When the titanium molybdenum sulfide TiMoS$_4$ in P$\bar{6}$m2 is calculated with LDA (remark: doubtful), the D(E) averaged from about 0.4 eV below to about 0.4 eV above E$_F$ is 0.232 states/eV per atom.

We ran r2SCAN on neutral Nb on the Te site (Nb(Te)) (next to 2 Nb and 1 W) in a sheet of tungsten niobium telluride (WNbTe₄) (periodic cell with 36 atoms) and found that its D(E) averaged from about 0.4 eV below to about 0.4 eV above E$_F$ is 0.430 states/eV per atom.

When the titanium hydride TiH in Fm$\bar{3}$m is calculated with rev-vdW-DF2, the D(E) averaged from about 0.4 eV below to about 0.4 eV above E$_F$ is 0.855 states/eV per atom.

When ZrTiB4 in Immm is calculated with WC, the D(E) averaged from about 0.4 eV below to about 0.4 eV above E$_F$ is 0.123 states/eV per atom.

We ran PBE on Sb on the Si site (site 2 of 3) in Pd$_4$GeSi$_3$ in Pm (-3% biaxial strain in the (010) plane (indexed on the ordered cell), 16.7% Sb doping) and found that its D(E) averaged from about 0.4 eV below to about 0.4 eV above E$_F$ is 0.304 states/eV per atom.

When intermetallic Ru$_2$RhAl$_3$ in P$\bar{3}$m1 is calculated with PBE (remark: doubtful), the D(E) averaged from about 0.4 eV below to about 0.4 eV above E$_F$ is 0.515 states/eV per atom.

We ran LDA on the neutral Si self-interstitial in Sn$_2$Ge$_3$Si$_3$ in Pm (supercell size: 32 atoms) and found that its D(E) averaged from about 0.4 eV below to about 0.4 eV above E$_F$ is 0.135 states/eV per atom.

When Sb substituting for Ge (site 5 of 6) in Sn2Ge3 in Cm (8.33% Sb) is calculated with PBEsol, the D(E) averaged from about 0.4 eV below to about 0.4 eV above E$_F$ is 0.169 states/eV per atom.

When Sn on the Si site in NiSiAs in F$\bar{4}$3m (substituted fraction x = 1/8) is calculated with LAK, the D(E) averaged from about 0.4 eV below to about 0.4 eV above E$_F$ is 0.502 states/eV per atom.

When Ga on the Si site (site 4 of 5) in SnSi$_5$C$_4$Ge$_2$ in P3m1 (substituted fraction x = 1/15) is calculated with GFN1-xTB (tight binding), the D(E) averaged from about 0.4 eV below to about 0.4 eV above E$_F$ is 0.111 states/eV per atom.

When a neutral missing Si atom (3-fold site) in Si$_2$CGe in P6$_3$mc (supercell size: 32 atoms) is calculated with PBE+D3(BJ) (remark: doubtful), the D(E) averaged from about 0.4 eV below to about 0.4 eV above E$_F$ is 0.183 states/eV per atom.

When Se on the C site (site 3 of 3) in titanium carbide Ti$_8$C$_5$ in R$\bar{3}$m (substituted fraction x = 1/10) is calculated with r2SCAN, the D(E) averaged from about 0.4 eV below to about 0.4 eV above E$_F$ is 0.460 states/eV per atom.

We ran PBEsol on Cu substituting for Ni in PtNiGe in Pmmn (12.5% Cu) and found that its D(E) averaged from about 0.4 eV below to about 0.4 eV above E$_F$ is 0.451 states/eV per atom.

When the palladium cadmium selenide Pd$_5$CdSe in P4/mmm is calculated with PBE, the D(E) averaged from about 0.4 eV below to about 0.4 eV above E$_F$ is 0.381 states/eV per atom.

When delta-WN in P-6m2 is calculated with r2SCAN, the D(E) averaged from about 0.4 eV below to about 0.4 eV above E$_F$ is 0.501 states/eV per atom.

When Li on the Cu site in theta-Al$_2$Cu (substituted fraction x = 1/8) is calculated with SCAN, the D(E) averaged from about 0.4 eV below to about 0.4 eV above E$_F$ is 0.332 states/eV per atom.

When a neutral missing Nb atom (site 2 of 2) in niobium tungsten chromium nitride Nb$_2$WCrN$_2$ in P4mm (supercell size: 24 atoms) is calculated with PBE, the D(E) averaged from about 0.4 eV below to about 0.4 eV above E$_F$ is 0.456 states/eV per atom.

When rock-salt TiN in Fm$\bar{3}$m is calculated with PBE, the D(E) averaged from about 0.4 eV below to about 0.4 eV above E$_F$ is 0.418 states/eV per atom.

When neutral O in an interstitial position in platinum palladium silicide PtPdSi$_2$ in Pmn2$_1$ (supercell size: 32 atoms) is calculated with PBE, the D(E) averaged from about 0.4 eV below to about 0.4 eV above E$_F$ is 0.247 states/eV per atom.

We ran optB88-vdW on CsCo2As2 in I4/mmm and found that its D(E) averaged from about 0.4 eV below to about 0.4 eV above E$_F$ is 0.581 states/eV per atom.

When intermetallic Fe$_5$Ni$_3$ in C222 (+2% in-plane biaxial strain, (001)-oriented (pseudocubic {110})) is calculated with PBEsol, the D(E) averaged from about 0.4 eV below to about 0.4 eV above E$_F$ is 1.090 states/eV per atom, the spin polarization P close to the Fermi level is -38.63 % and the maximum spin magnetic moment on a single atom is 2.587 Bohr magnetons.

When a neutral missing Zr atom in intermetallic ZrW$_2$ in I4$_1$/amd (-2.4% biaxial strain in the (001) plane, 24-atom supercell) is calculated with LAK, the D(E) averaged from about 0.4 eV below to about 0.4 eV above E$_F$ is 0.686 states/eV per atom.

When Cd on the Sn site (site 2 of 2) in intermetallic Ni$_3$Cu$_3$Sn$_2$ in Pm (with 12.5% cadmium) is calculated with PBEsol, the D(E) averaged from about 0.4 eV below to about 0.4 eV above E$_F$ is 0.527 states/eV per atom.

When the cadmium tin antimonide Cd$_6$SnSb in P4/mmm is calculated with PBEsol, the D(E) averaged from about 0.4 eV below to about 0.4 eV above E$_F$ is 0.398 states/eV per atom.

When Ga substituting for Sn in Ti6BSn2 in P-62m (1 in 6) is calculated with LDA, the D(E) averaged from about 0.4 eV below to about 0.4 eV above E$_F$ is 0.885 states/eV per atom.

We ran PBEsol on hexagonal FeSe in P6$_3$/mmc and found that its D(E) averaged from about 0.4 eV below to about 0.4 eV above E$_F$ is 1.152 states/eV per atom, its spin polarization P close to the Fermi level is -44.73 % and its maximum spin magnetic moment on a single atom is 2.189 Bohr magnetons.

When NiAsP in Pca2$_1$ is calculated with r2SCAN, the D(E) averaged from about 0.4 eV below to about 0.4 eV above E$_F$ is 0.174 states/eV per atom.

When a substitutional Cd dopant in In in Im$\bar{3}$m (substituted fraction x = 1/32) is calculated with LDA (remark: doubtful), the D(E) averaged from about 0.4 eV below to about 0.4 eV above E$_F$ is 0.502 states/eV per atom.

When a neutral missing Be atom in antifluorite Be$_2$B in Fm$\bar{3}$m (supercell size: 48 atoms) is calculated with PBE, the D(E) averaged from about 0.4 eV below to about 0.4 eV above E$_F$ is 0.255 states/eV per atom.

When a neutral missing Ge atom (next to 1 Ge, 6 Pt and 1 Si) in Pt$_8$Ge$_3$Si$_5$ in Pm (supercell size: 32 atoms) is calculated with PBEsol, the D(E) averaged from about 0.4 eV below to about 0.4 eV above E$_F$ is 0.255 states/eV per atom.

When Se substituting for Br (next to 1 Cr and 2 Cu) in CuCrBr4 in P2/m (1 in 16) is calculated with vdW-DF-cx, the D(E) averaged from about 0.4 eV below to about 0.4 eV above E$_F$ is 0.534 states/eV per atom, the spin polarization P close to the Fermi level is 63.44 %, the net spin magnetic moment per cell is 11 Bohr magnetons and the maximum spin magnetic moment on a single atom is 3.099 Bohr magnetons.

We ran PBEsol on intermetallic Sr$_6$Ca$_3$La$_5$ in Pm and found that its D(E) averaged from about 0.4 eV below to about 0.4 eV above E$_F$ is 1.597 states/eV per atom and its mixing energy relative to Sr$_3$Ca$_4$ and Sr$_3$La$_4$ in the R3m structure is 56.24 meV atom⁻¹.